First-principles data

Q: What does r²SCAN give for vacancy-mediated yttrium diffusion in Ti₂N (space group P4₂/mnm, no. 136) (on Ti's site, paired with a vacancy of Ti)?
A: The magnetic moment of Y (at the transition state) is 0 μB, the relaxation volume (at the transition state) is 8.2 Å³ and the shortest Y-N distance (at the transition state) is 2.20 Å.